Crystal, Symmetry, System, Functional, Volume [Å³/atom]
Al₄CuNiIr₂, "Cmmm, #65", -, MACE-MPA-0 (machine-learned potential), 13.1
AlB₃N₄, "P4̄m2, #115", -, HSE06, 6.8
Al₃ScN₄, "Amm2, #38", -, PET-MAD-S 1.6 (machine-learned potential), 11.4
AlSc₃N₄, "I4/mmm, #139", under biaxial strain of +0.5% in the (001) plane, SevenNet-l3i5 (machine-learned potential), 11.0